| Crystal | Space group | Theory | net magnetic moment μ [μB per atom] | measured |
|---|---|---|---|---|
| RbCu2VTe4 | Ama2 | r²SCAN | 0.00 | - |
| inverse Heusler Fe2CoGa | - | r²SCAN | 1.60 | Fe2CoGa (L2_1, Fm-3m): saturation moment per atom = 1.27 μB |
| K2Co4AsTe3 | Amm2 | r²SCAN | 0.00 | - |
| Na4Sn2Sb2IBr | R3m | HSE06+D3 | 0.00 | - |
| spinel cadmium indium sulfide | - | HSE06 | 0.00 | - |
| ZnZr6Cl12 | R-3 | r²SCAN | 0.00 | - |
| cobalt oxyhydroxide | Pnma | r2SCAN+rVV10 | 0.00 | - |
| Ca2MgBe2P2S2 | P-3m1 | HSE06+D3 | 0.00 | - |
| Y2InSbO7 | Imma | r²SCAN | 0.00 | - |
| In4Al4SnSiTe8 | P-4 | r2SCAN+rVV10 | 0.00 | - |
| AgInSi2As4 | I-4 | r²SCAN | 0.00 | - |
| Ni4Ta2O9 | P-3c1 | r²SCAN | 0.00 | - |
| Rb9In4As7 | P-1 | r2SCAN+rVV10 | 0.00 | - |
| Fe8Co3Ga | P4/mmm | r²SCAN | 2.27 | - |
| ZnAlRhO4 | Imma | r²SCAN | 0.00 | - |
| ThRu2B2 | Fddd | r²SCAN | 0.00 | - |